Relaxed structures from a DFT study of Be on Al's site next to a vacancy of N in AlN (P63mc)

They can include metastable forms and reference structures, such as a clean host or a free molecule. Learned potentials proposed many of the starting structures, and made any amorphous part.

A periodic cell (Al149BeN149, charge +2), relaxed in HSE06:
299
Lattice="15.5237 0 0 -7.7618 13.4439 0 0 0 14.9044" pbc="T T T"
Al -0.002 1.787 -0.001
Al -1.555 4.48 -0.001
Al 1.538 4.474 -0.001
Al -3.111 7.172 -0.001
Al -0.014 7.162 -0.001
Al 3.084 7.159 0.019
Al 9.308 7.222 0.018
Al -4.655 9.866 0.001
Al -6.202 12.546 0.001
Al 6.251 12.517 0.018
Al -3.1 12.551 -0.001
Al 6.214 6.77 0.136
Al 4.312 10.063 0.136
Be 8.16 10.089 0.179
N 7.774 9.866 1.817
N 0.002 1.792 1.895
N 3.108 1.795 1.893
N 6.212 1.798 1.893
N 9.316 1.794 1.893
N 12.421 1.791 1.894
N -1.552 4.482 1.895
N 1.553 4.482 1.894
N 4.659 4.495 1.891
N 7.761 4.493 1.891
N 10.866 4.484 1.894
N -3.104 7.172 1.895
N 0 7.171 1.894
N 3.106 7.171 1.907
N 6.208 7.176 1.901
N 9.31 7.173 1.908
N -4.654 9.862 1.899
N -1.549 9.86 1.894
N 1.565 9.854 1.891
N 4.661 9.855 1.901
N -6.205 12.55 1.899
N 0.006 12.548 1.893
N 3.114 12.541 1.891
N 6.21 12.544 1.908
N -3.098 12.552 1.894
Al 1.554 0.898 2.484
Al 4.659 0.897 2.484
Al 7.763 0.897 2.484
Al 10.87 0.904 2.486
Al 13.976 0.902 2.484
Al -0.003 3.583 2.484
Al 3.099 3.581 2.486
Al 6.211 3.582 2.487
Al 9.322 3.585 2.486
Al 12.42 3.586 2.482
Al -1.555 6.273 2.484
Al 1.539 6.266 2.489
Al 4.631 6.267 2.528
Al 7.795 6.268 2.523
Al 10.874 6.275 2.484
Al 3.086 8.944 2.528
Al -3.103 8.964 2.484
Al -0.007 8.96 2.486
Al 6.254 8.989 2.466
Al 9.314 8.972 2.474
Al 7.769 11.647 2.474
Al -4.649 11.656 2.483
Al -1.551 11.653 2.484
Al 1.551 11.655 2.487
Al 4.668 11.683 2.523
N 1.553 0.899 4.379
N 4.659 0.899 4.379
N 7.764 0.898 4.379
N 10.868 0.894 4.379
N 13.972 0.896 4.379
N 0.001 3.586 4.38
N 3.107 3.589 4.38
N 6.21 3.588 4.379
N 9.313 3.588 4.379
N 12.418 3.585 4.379
N -1.552 6.275 4.38
N 1.554 6.275 4.382
N 4.662 6.28 4.405
N 7.756 6.278 4.401
N 10.867 6.275 4.379
N -3.103 8.963 4.379
N 0.004 8.964 4.379
N 3.112 8.965 4.405
N 6.215 8.966 4.368
N 9.307 8.969 4.38
N 4.658 11.645 4.401
N 7.763 11.643 4.38
N -4.652 11.654 4.377
N -1.549 11.652 4.379
N 1.555 11.651 4.379
Al 0.002 1.794 4.967
Al 3.106 1.791 4.967
Al 6.21 1.791 4.968
Al 9.314 1.793 4.967
Al 12.421 1.795 4.968
Al -1.553 4.481 4.967
Al 1.55 4.479 4.969
Al 4.658 4.472 4.976
Al 7.762 4.474 4.975
Al 10.869 4.483 4.968
Al -3.103 7.171 4.967
Al -0.004 7.17 4.969
Al 3.095 7.165 4.984
Al 6.212 7.181 4.993
Al 9.324 7.175 4.968
Al -4.652 9.864 4.959
Al -1.553 9.861 4.967
Al 1.544 9.865 4.976
Al 4.668 9.857 4.993
Al 7.765 9.861 4.984
Al -3.102 12.55 4.967
Al -0.002 12.55 4.968
Al -6.203 12.55 4.959
Al 3.098 12.552 4.975
Al 6.219 12.555 4.968
N 0.001 1.792 6.865
N 3.106 1.792 6.864
N 6.21 1.793 6.865
N 9.314 1.793 6.864
N 12.419 1.793 6.865
N -1.553 4.481 6.864
N 1.552 4.48 6.866
N 4.657 4.477 6.868
N 7.761 4.478 6.868
N 10.866 4.482 6.865
N -3.105 7.171 6.865
N -0.002 7.171 6.866
N 3.099 7.167 6.873
N 6.209 7.182 6.907
N 9.319 7.17 6.861
N -4.654 9.862 6.856
N -1.553 9.86 6.864
N 1.548 9.862 6.868
N 4.667 9.853 6.907
N 7.753 9.854 6.899
N -6.205 12.549 6.856
N -3.104 12.549 6.864
N 0.001 12.549 6.865
N 3.102 12.549 6.868
N 6.211 12.552 6.861
Al 1.554 0.897 7.448
Al 4.657 0.896 7.45
Al 7.762 0.897 7.45
Al 4.643 6.261 7.444
Al 7.78 6.265 7.443
Al -3.104 8.964 7.448
Al 3.086 8.957 7.444
Al 9.334 8.958 7.437
Al -4.655 11.653 7.449
Al -1.553 11.653 7.45
Al 4.658 11.672 7.443
Al 7.768 11.671 7.437
Al 10.867 0.902 7.451
Al 13.973 0.903 7.452
Al -0.003 3.584 7.45
Al 3.1 3.579 7.451
Al 6.21 3.58 7.454
Al 9.319 3.582 7.451
Al 12.42 3.586 7.451
Al -1.555 6.273 7.45
Al 1.541 6.268 7.453
Al 10.872 6.272 7.452
Al -0.008 8.962 7.451
Al 6.213 8.965 7.497
Al 1.548 11.655 7.454
N 1.552 0.897 9.348
N 4.657 0.896 9.349
N 7.762 0.897 9.349
N 10.867 0.902 9.349
N -0.003 3.583 9.348
N 9.319 3.583 9.349
N 12.419 3.585 9.349
N -1.556 6.272 9.348
N 4.637 6.255 9.342
N 7.782 6.26 9.343
N -3.104 8.962 9.349
N 3.078 8.955 9.342
N 9.338 8.956 9.33
N -1.553 11.652 9.349
N 4.655 11.676 9.343
N 7.768 11.676 9.33
N 13.972 0.896 9.352
N 3.098 3.579 9.35
N 6.21 3.585 9.354
N 1.545 6.27 9.351
N 10.866 6.275 9.352
N -0.009 8.96 9.35
N -4.66 11.65 9.351
N 1.552 11.652 9.353
N 6.207 8.962 9.506
Al 0 1.794 9.935
Al 3.103 1.787 9.933
Al 6.209 1.787 9.934
Al 9.313 1.792 9.931
Al 12.422 1.797 9.935
Al -1.554 4.481 9.933
Al 1.544 4.475 9.933
Al 4.646 4.458 9.933
Al 7.771 4.463 9.932
Al 10.871 4.482 9.935
Al 6.209 7.071 9.875
Al -3.104 7.17 9.935
Al -0.009 7.167 9.933
Al 3.087 7.16 9.928
Al 9.327 7.174 9.941
Al -4.643 9.861 9.942
Al -1.559 9.861 9.933
Al 1.526 9.862 9.933
Al 4.571 9.908 9.875
Al 7.853 9.912 9.877
Al -3.105 12.548 9.933
Al -6.201 12.559 9.942
Al -0.005 12.55 9.934
Al 3.094 12.566 9.932
Al 6.219 12.558 9.941
Al 6.214 8.966 11.711
N -0.001 1.788 11.834
N 3.102 1.786 11.832
N 6.209 1.793 11.834
N 9.314 1.793 11.829
N 12.425 1.79 11.835
N -1.553 4.481 11.831
N 1.549 4.48 11.833
N 4.653 4.478 11.836
N 7.763 4.484 11.834
N 10.867 4.488 11.835
N 6.205 7.143 11.809
N -3.109 7.172 11.834
N -0.003 7.168 11.833
N 3.103 7.17 11.833
N 9.306 7.19 11.847
N -4.67 9.857 11.843
N -1.56 9.86 11.832
N 1.547 9.857 11.836
N 4.631 9.869 11.809
N 7.783 9.871 11.787
N -6.218 12.538 11.843
N -3.106 12.548 11.831
N 0 12.548 11.834
N 3.107 12.548 11.834
N 6.222 12.531 11.847
Al 1.549 0.89 12.418
Al 4.656 0.894 12.416
Al 7.762 0.897 12.415
Al 10.869 0.905 12.409
Al 13.976 0.891 12.423
Al -0.006 3.581 12.416
Al 3.093 3.574 12.409
Al 6.21 3.581 12.411
Al 9.322 3.583 12.409
Al 12.421 3.586 12.417
Al -1.559 6.271 12.416
Al 1.54 6.267 12.415
Al 4.644 6.265 12.396
Al 7.774 6.272 12.401
Al 10.864 6.281 12.423
Al -3.112 8.963 12.418
Al -0.016 8.958 12.409
Al 3.09 8.956 12.396
Al -4.655 11.653 12.422
Al -1.556 11.652 12.416
Al 1.548 11.654 12.411
Al 4.661 11.663 12.401
Al 9.298 8.981 12.465
Al 7.77 11.629 12.465
N 1.547 0.888 14.316
N 4.659 0.9 14.315
N 7.767 0.899 14.315
N 10.87 0.912 14.308
N 13.977 0.868 14.323
N -0.006 3.58 14.315
N 3.087 3.573 14.31
N 6.211 3.596 14.319
N 9.329 3.58 14.308
N 12.419 3.586 14.315
N -1.56 6.271 14.315
N 1.552 6.274 14.318
N 4.643 6.269 14.307
N 7.773 6.266 14.306
N 10.845 6.293 14.323
N -3.115 8.962 14.316
N -0.019 8.954 14.31
N 3.093 8.953 14.307
N 1.562 11.647 14.319
N -4.649 11.656 14.319
N -1.549 11.651 14.315
N 4.656 11.666 14.306
N 9.251 9.022 14.36
N 7.781 11.568 14.36
Al 3.098 1.778 14.902
Al 6.21 1.786 14.902
Al 9.317 1.795 14.902
Al 12.431 1.793 14.902
Al 4.624 4.424 14.902
Al 7.796 4.434 14.901
Al 10.873 4.492 14.902
Al -1.569 9.861 14.902
Al 1.486 9.86 14.902
Al -0.005 12.552 14.902
Al 3.081 12.602 14.901

A periodic cell (Al149BeN149, charge +1, net moment 1 μB), relaxed in HSE06:
299
Lattice="15.5237 0 0 -7.7618 13.4439 0 0 0 14.9044" pbc="T T T"
Al -0.002 1.785 0.001
Al 3.102 1.785 0
Al 6.212 1.792 -0.001
Al 9.317 1.794 -0.001
Al 12.427 1.786 -0.001
Al -1.557 4.479 0
Al 1.542 4.474 -0.001
Al 4.644 4.454 0.002
Al 7.77 4.471 0
Al 10.865 4.492 -0.001
Al 6.193 7.026 0.041
Al -3.113 7.173 0.001
Al -0.012 7.166 -0.001
Al 3.085 7.159 0.007
Al 9.299 7.222 0.014
Al -4.656 9.868 0.004
Al -1.561 9.861 0
Al 1.522 9.861 0.002
Al 4.524 9.917 0.041
Al -6.201 12.545 0.004
Al 6.247 12.509 0.013
Al -3.098 12.552 0.001
Al 0 12.55 -0.001
Al 3.099 12.56 0
Be 8.126 10.069 0.169
N 7.782 9.871 1.823
N 0.001 1.792 1.897
N 3.107 1.795 1.896
N 6.212 1.797 1.896
N 9.317 1.794 1.895
N 12.421 1.791 1.896
N -1.553 4.481 1.897
N 1.552 4.481 1.896
N 4.658 4.489 1.895
N 7.761 4.489 1.894
N 10.866 4.484 1.896
N -3.105 7.172 1.897
N -0.001 7.17 1.896
N 3.104 7.17 1.897
N 6.208 7.181 1.884
N 9.312 7.173 1.904
N -4.649 9.864 1.901
N -1.549 9.86 1.896
N 1.559 9.856 1.895
N 4.665 9.853 1.884
N 0.005 12.548 1.896
N 3.111 12.543 1.894
N 6.211 12.544 1.904
N -6.201 12.552 1.901
N -3.098 12.552 1.898
Al 1.555 0.898 2.485
Al 4.66 0.899 2.485
Al 7.764 0.898 2.484
Al 10.869 0.899 2.484
Al 13.974 0.897 2.483
Al -0.003 3.583 2.484
Al 3.102 3.584 2.486
Al 6.211 3.586 2.485
Al 9.317 3.586 2.484
Al 12.418 3.585 2.483
Al -1.555 6.273 2.484
Al 1.544 6.269 2.486
Al 4.646 6.273 2.498
Al 7.776 6.274 2.495
Al 10.868 6.276 2.483
Al -3.102 8.964 2.486
Al -0.002 8.961 2.486
Al 3.099 8.953 2.498
Al 6.251 8.987 2.452
Al 9.314 8.972 2.469
Al 7.769 11.647 2.469
Al -4.65 11.656 2.486
Al -1.549 11.653 2.485
Al 1.553 11.653 2.485
Al 4.664 11.664 2.495
N 1.553 0.898 4.382
N 4.659 0.899 4.382
N 7.763 0.897 4.38
N 10.868 0.895 4.38
N 13.972 0.896 4.381
N 0 3.585 4.381
N 3.106 3.588 4.381
N 6.21 3.588 4.381
N 9.313 3.587 4.38
N 12.418 3.585 4.381
N -1.553 6.274 4.381
N 1.553 6.275 4.381
N 4.661 6.279 4.386
N 7.758 6.278 4.384
N 10.866 6.275 4.381
N -3.103 8.963 4.382
N 0.003 8.963 4.381
N 3.111 8.964 4.386
N 6.218 8.968 4.358
N 9.312 8.967 4.375
N 4.658 11.646 4.384
N 7.765 11.648 4.374
N -4.653 11.654 4.381
N -1.55 11.652 4.382
N 1.555 11.651 4.381
Al 0 1.793 4.968
Al 3.106 1.792 4.968
Al 6.211 1.793 4.968
Al 9.315 1.793 4.967
Al 12.42 1.793 4.968
Al -1.554 4.481 4.968
Al 1.551 4.48 4.968
Al 4.658 4.479 4.969
Al 7.762 4.481 4.97
Al 10.867 4.483 4.968
Al -3.105 7.171 4.968
Al -0.003 7.17 4.968
Al 3.101 7.168 4.972
Al 6.212 7.179 4.971
Al 9.318 7.175 4.963
Al -4.655 9.862 4.962
Al -1.552 9.86 4.968
Al 1.551 9.861 4.969
Al 4.666 9.857 4.971
Al 7.766 9.862 4.969
Al -6.206 12.549 4.962
Al -3.102 12.549 4.968
Al 0 12.549 4.968
Al 3.104 12.549 4.97
Al 6.215 12.549 4.963
N -0.001 1.791 6.867
N 3.104 1.792 6.866
N 6.21 1.793 6.866
N 9.315 1.793 6.865
N 12.419 1.792 6.867
N -1.554 4.481 6.866
N 1.551 4.48 6.866
N 4.657 4.48 6.866
N 7.761 4.482 6.866
N 10.866 4.482 6.867
N -3.107 7.171 6.867
N -0.002 7.17 6.866
N 3.102 7.169 6.867
N 6.209 7.176 6.877
N 9.315 7.171 6.861
N -4.657 9.86 6.861
N -1.553 9.859 6.866
N 1.551 9.859 6.866
N 4.661 9.856 6.877
N 7.758 9.857 6.874
N -6.208 12.547 6.861
N -3.104 12.548 6.867
N 0.001 12.548 6.866
N 3.105 12.547 6.866
N 6.21 12.548 6.861
Al 4.651 6.269 7.445
Al 7.769 6.272 7.446
Al 3.097 8.96 7.445
Al 9.321 8.962 7.444
Al 4.659 11.659 7.446
Al 7.764 11.658 7.444
Al 1.552 0.895 7.451
Al 4.657 0.896 7.451
Al 7.762 0.897 7.451
Al 10.867 0.898 7.451
Al 13.971 0.897 7.452
Al -0.003 3.583 7.451
Al 3.102 3.582 7.45
Al 6.21 3.583 7.451
Al 9.316 3.584 7.451
Al 12.418 3.585 7.452
Al -1.556 6.273 7.451
Al 1.546 6.27 7.45
Al 10.867 6.274 7.452
Al -3.106 8.964 7.451
Al -0.004 8.962 7.45
Al 6.211 8.964 7.464
Al -4.657 11.652 7.451
Al -1.553 11.652 7.451
Al 1.551 11.653 7.451
N 4.657 0.896 9.349
N 7.762 0.897 9.35
N -0.004 3.582 9.35
N 3.1 3.581 9.349
N -1.557 6.272 9.35
N 1.546 6.271 9.349
N 4.648 6.266 9.346
N 7.768 6.271 9.35
N -0.006 8.961 9.349
N 3.093 8.959 9.346
N 9.319 8.962 9.342
N -1.553 11.651 9.349
N 4.658 11.659 9.35
N 7.763 11.656 9.342
N 1.551 0.893 9.351
N 10.866 0.897 9.351
N 13.971 0.892 9.353
N 6.209 3.585 9.351
N 9.315 3.585 9.351
N 12.417 3.584 9.351
N 10.862 6.276 9.353
N -3.109 8.963 9.351
N 6.206 8.961 9.397
N -4.66 11.65 9.352
N 1.552 11.651 9.351
Al -0.001 1.791 9.936
Al 3.103 1.788 9.934
Al 6.209 1.79 9.934
Al 9.314 1.792 9.934
Al 12.42 1.792 9.937
Al -1.555 4.48 9.935
Al 1.547 4.476 9.933
Al 4.651 4.469 9.931
Al 7.764 4.475 9.933
Al 10.867 4.483 9.937
Al 6.207 7.135 9.898
Al -3.107 7.171 9.936
Al -0.007 7.168 9.933
Al 3.093 7.164 9.927
Al 9.318 7.177 9.943
Al -4.657 9.86 9.943
Al -1.558 9.86 9.934
Al 1.539 9.86 9.931
Al 4.625 9.874 9.898
Al 7.791 9.876 9.905
Al -6.209 12.548 9.943
Al -3.106 12.547 9.934
Al -0.003 12.549 9.934
Al 6.217 12.548 9.943
Al 3.1 12.554 9.933
N -0.002 1.787 11.835
N 3.102 1.787 11.833
N 6.21 1.793 11.833
N 9.315 1.793 11.833
N 12.422 1.788 11.837
N -1.555 4.48 11.833
N 1.548 4.477 11.833
N 4.652 4.477 11.832
N 7.76 4.485 11.835
N 10.864 4.487 11.837
N -3.111 7.172 11.835
N -0.006 7.169 11.833
N 3.098 7.167 11.83
N 6.201 7.15 11.827
N 9.306 7.188 11.848
N -4.671 9.858 11.844
N -1.559 9.86 11.833
N 1.546 9.858 11.832
N 4.635 9.861 11.827
N 7.761 9.859 11.819
N -6.217 12.536 11.844
N -3.105 12.548 11.833
N 0 12.548 11.833
N 3.107 12.545 11.835
N 6.221 12.531 11.848
Al 6.203 8.959 12.099
Al 1.549 0.889 12.42
Al 4.656 0.895 12.418
Al 7.762 0.897 12.418
Al 10.867 0.899 12.416
Al 13.975 0.889 12.425
Al -0.006 3.58 12.419
Al 3.096 3.576 12.415
Al 6.208 3.582 12.416
Al 9.317 3.585 12.416
Al 12.417 3.584 12.42
Al -1.56 6.272 12.419
Al 1.539 6.266 12.416
Al 4.636 6.26 12.407
Al 7.772 6.271 12.412
Al 10.862 6.281 12.425
Al -3.113 8.964 12.42
Al -0.012 8.96 12.415
Al 3.082 8.952 12.407
Al -4.655 11.653 12.425
Al -1.554 11.652 12.419
Al 1.549 11.652 12.416
Al 4.659 11.662 12.412
Al 9.3 8.98 12.47
Al 7.769 11.631 12.47
N 1.55 0.89 14.317
N 4.66 0.9 14.317
N 7.765 0.898 14.316
N 10.87 0.895 14.315
N 13.976 0.868 14.323
N -0.007 3.578 14.317
N 3.097 3.58 14.314
N 6.209 3.592 14.317
N 9.315 3.589 14.315
N 12.415 3.583 14.318
N -1.562 6.272 14.317
N 1.545 6.27 14.315
N 4.64 6.267 14.308
N 7.754 6.291 14.311
N 10.844 6.292 14.323
N -3.111 8.964 14.317
N -0.009 8.958 14.314
N 3.09 8.951 14.308
N 1.558 11.648 14.317
N 4.667 11.636 14.311
N -4.646 11.658 14.321
N -1.548 11.652 14.317
N 9.26 9.023 14.362
N 7.787 11.575 14.362

A periodic cell (Al149BeN149), relaxed in HSE06:
299
Lattice="15.5237 0 0 -7.7618 13.4439 0 0 0 14.9044" pbc="T T T"
Al -0.002 1.782 0.002
Al 3.105 1.789 0.001
Al 6.214 1.797 -0.001
Al 9.318 1.795 -0.001
Al 12.426 1.782 0
Al -1.557 4.478 0.001
Al 1.546 4.475 -0.001
Al 4.653 4.476 0
Al 10.861 4.492 0
Al -3.114 7.174 0.002
Al -0.009 7.168 -0.001
Al 9.291 7.221 0.009
Al -4.659 9.868 0.005
Al -1.555 9.861 0.001
Al 1.546 9.858 0
Al -6.203 12.542 0.005
Al 0.006 12.549 -0.001
Al 6.242 12.502 0.009
Al -3.096 12.553 0.003
Be 8.09 10.048 0.155
N 7.788 9.874 1.828
N 0.002 1.792 1.9
N 3.109 1.796 1.899
N 6.214 1.797 1.898
N 9.318 1.795 1.897
N 12.422 1.791 1.898
N -1.553 4.481 1.899
N 1.551 4.481 1.897
N 4.659 4.487 1.896
N 7.761 4.49 1.893
N 10.867 4.484 1.898
N -3.104 7.172 1.9
N -0.001 7.17 1.897
N 3.102 7.168 1.891
N 6.209 7.19 1.864
N 9.315 7.174 1.902
N 4.674 9.849 1.864
N -4.645 9.866 1.903
N -1.547 9.861 1.899
N 1.558 9.858 1.896
N 0.006 12.549 1.898
N 3.112 12.543 1.893
N 6.213 12.546 1.902
N -6.197 12.555 1.903
N -3.096 12.553 1.901
Al 6.249 8.986 2.441
Al 1.556 0.899 2.487
Al 4.661 0.9 2.485
Al 7.765 0.898 2.483
Al 10.87 0.894 2.481
Al 13.974 0.893 2.483
Al -0.001 3.583 2.484
Al 3.106 3.588 2.484
Al 6.212 3.59 2.482
Al 9.314 3.589 2.481
Al 12.418 3.584 2.483
Al -1.554 6.274 2.484
Al 1.55 6.273 2.483
Al 4.66 6.283 2.473
Al 7.762 6.284 2.471
Al 10.865 6.278 2.483
Al -3.101 8.965 2.487
Al 0.003 8.962 2.484
Al 3.114 8.96 2.473
Al 9.313 8.973 2.464
Al 4.666 11.646 2.472
Al 7.771 11.645 2.464
Al -4.649 11.656 2.487
Al -1.547 11.653 2.485
Al 1.558 11.651 2.482
N 1.555 0.899 4.385
N 4.66 0.899 4.384
N 7.764 0.898 4.382
N 10.868 0.895 4.38
N 13.972 0.896 4.382
N 0 3.585 4.383
N 3.107 3.588 4.382
N 6.211 3.588 4.38
N 9.314 3.587 4.38
N 12.418 3.585 4.382
N -1.553 6.274 4.383
N 1.554 6.275 4.381
N 4.662 6.28 4.372
N 7.759 6.278 4.371
N 10.866 6.275 4.382
N -3.101 8.963 4.385
N 0.003 8.963 4.382
N 3.112 8.964 4.372
N 6.221 8.969 4.353
N 9.316 8.967 4.371
N 4.66 11.647 4.371
N -4.652 11.654 4.385
N -1.549 11.652 4.384
N 1.556 11.651 4.38
N 7.767 11.651 4.371
Al 0 1.792 4.969
Al 3.106 1.794 4.969
Al 6.212 1.795 4.968
Al 9.316 1.794 4.966
Al 12.421 1.791 4.968
Al -1.553 4.481 4.968
Al 1.552 4.481 4.967
Al 4.659 4.486 4.964
Al 7.762 4.487 4.965
Al 10.866 4.483 4.968
Al -3.105 7.171 4.969
Al 0 7.17 4.967
Al 3.107 7.172 4.961
Al 6.213 7.18 4.957
Al 9.314 7.176 4.96
Al -4.657 9.86 4.965
Al -1.55 9.86 4.969
Al 1.557 9.859 4.964
Al 4.667 9.857 4.957
Al 7.767 9.862 4.961
Al -6.208 12.548 4.965
Al -3.102 12.549 4.97
Al 0.003 12.549 4.968
Al 3.11 12.545 4.965
Al 6.214 12.544 4.96
N -0.001 1.79 6.868
N 3.104 1.792 6.868
N 6.211 1.794 6.866
N 9.316 1.793 6.866
N 12.42 1.791 6.867
N -1.554 4.481 6.867
N 1.551 4.48 6.865
N 4.657 4.483 6.863
N 7.762 4.485 6.865
N 10.866 4.483 6.867
N -3.107 7.171 6.868
N -0.002 7.17 6.865
N 3.105 7.17 6.861
N 6.209 7.173 6.859
N 9.312 7.173 6.862
N -4.659 9.859 6.865
N -1.553 9.859 6.868
N 1.554 9.858 6.863
N 4.66 9.857 6.859
N 7.761 9.858 6.861
N -6.21 12.546 6.866
N -3.104 12.548 6.869
N 0.002 12.548 6.866
N 3.108 12.546 6.865
N 6.211 12.544 6.862
Al 6.21 3.587 7.45
Al 1.551 6.273 7.449
Al 4.657 6.275 7.448
Al 3.106 8.962 7.447
Al 1.554 11.651 7.45
Al 1.552 0.893 7.454
Al 4.658 0.897 7.453
Al 7.763 0.897 7.452
Al 10.868 0.895 7.452
Al 13.971 0.892 7.453
Al -0.002 3.583 7.452
Al 3.104 3.585 7.45
Al 9.314 3.586 7.452
Al 12.417 3.584 7.453
Al -1.555 6.273 7.452
Al 7.762 6.278 7.451
Al 10.863 6.276 7.453
Al -3.108 8.964 7.454
Al -0.001 8.962 7.45
Al 6.211 8.963 7.45
Al 9.312 8.964 7.453
Al 4.661 11.65 7.451
Al 7.762 11.649 7.453
Al -4.659 11.651 7.454
Al -1.552 11.652 7.453
N 3.102 3.582 9.349
N 6.209 3.586 9.349
N 1.548 6.271 9.347
N 4.654 6.273 9.348
N -0.004 8.962 9.349
N 3.102 8.961 9.348
N 1.553 11.651 9.349
N 1.55 0.89 9.354
N 4.657 0.896 9.351
N 7.762 0.897 9.35
N 10.866 0.894 9.351
N 13.97 0.889 9.354
N -0.004 3.581 9.351
N 9.312 3.586 9.351
N 12.416 3.583 9.353
N -1.557 6.273 9.351
N 7.76 6.278 9.354
N 10.859 6.277 9.354
N -3.112 8.964 9.354
N 6.204 8.96 9.35
N 9.306 8.965 9.353
N -4.66 11.65 9.355
N 4.66 11.648 9.354
N 7.76 11.643 9.353
N -1.553 11.651 9.351
Al -0.002 1.788 9.939
Al 3.102 1.788 9.936
Al 6.209 1.792 9.935
Al 9.315 1.793 9.937
Al 12.42 1.789 9.939
Al -1.555 4.48 9.937
Al 1.549 4.478 9.935
Al 4.654 4.478 9.933
Al 7.761 4.483 9.936
Al 10.864 4.484 9.939
Al -3.11 7.171 9.939
Al -0.005 7.169 9.935
Al 3.099 7.167 9.931
Al 6.205 7.17 9.933
Al 9.311 7.179 9.948
Al -4.666 9.858 9.947
Al -1.557 9.859 9.936
Al 1.548 9.858 9.933
Al 4.654 9.855 9.933
Al 7.753 9.854 9.948
Al -6.215 12.54 9.947
Al -3.107 12.547 9.937
Al 0 12.548 9.935
Al 3.106 12.546 9.936
Al 6.215 12.541 9.948
N -0.002 1.786 11.836
N 3.101 1.786 11.835
N 6.21 1.793 11.834
N 9.316 1.794 11.836
N 12.422 1.788 11.838
N -1.556 4.479 11.835
N 1.547 4.476 11.833
N 4.652 4.476 11.831
N 7.76 4.486 11.836
N 10.864 4.486 11.838
N -3.111 7.171 11.836
N -0.007 7.168 11.833
N 3.094 7.164 11.828
N 6.197 7.165 11.842
N 9.306 7.187 11.85
N -4.674 9.858 11.847
N -1.56 9.859 11.835
N 1.545 9.857 11.831
N 4.647 9.851 11.842
N -6.219 12.533 11.847
N -3.105 12.547 11.835
N 0.001 12.548 11.834
N 3.108 12.543 11.836
N 6.22 12.533 11.85
N 7.73 9.84 11.853
Al 1.548 0.886 12.423
Al 4.657 0.896 12.421
Al 7.763 0.897 12.42
Al 10.868 0.894 12.421
Al 13.974 0.884 12.428
Al -0.005 3.579 12.421
Al 3.099 3.578 12.419
Al 6.207 3.586 12.419
Al 9.313 3.588 12.421
Al 12.416 3.583 12.422
Al -1.56 6.272 12.421
Al 1.542 6.268 12.417
Al 4.641 6.265 12.415
Al 7.761 6.279 12.42
Al 10.857 6.282 12.428
Al 6.186 8.949 12.433
Al -3.115 8.964 12.423
Al -0.009 8.961 12.419
Al 3.089 8.953 12.415
Al 1.552 11.649 12.419
Al 4.661 11.648 12.42
Al -4.657 11.651 12.428
Al -1.553 11.652 12.421
Al 9.287 8.981 12.473
Al 7.764 11.619 12.473
N 1.552 0.891 14.32
N 4.662 0.901 14.319
N 7.765 0.898 14.318
N 10.871 0.887 14.319
N 13.976 0.869 14.325
N -0.007 3.577 14.319
N 3.101 3.582 14.317
N 6.209 3.592 14.316
N 9.308 3.593 14.319
N 12.413 3.582 14.32
N -1.562 6.272 14.319
N 1.54 6.267 14.315
N 4.639 6.267 14.31
N 7.743 6.307 14.314
N 10.845 6.292 14.325
N -3.109 8.965 14.32
N -0.005 8.961 14.317
N 3.09 8.95 14.31
N 1.558 11.648 14.316
N 4.677 11.618 14.314
N -4.643 11.66 14.323
N -1.546 11.653 14.319
N 9.268 9.022 14.365
N 7.791 11.582 14.365
Al 7.756 4.498 14.902
Al 3.089 7.161 14.9
Al 6.178 7.197 14.872
Al 4.665 9.818 14.872
Al 3.117 12.534 14.902
